DFT (PBE) run on Mg6Al3BS12 [Pm] finished: average nearest-neighbor distance around B (CN = 3) = 1.844 Å, average nearest-neighbor distance around Al (CN = 3) = 2.239 Å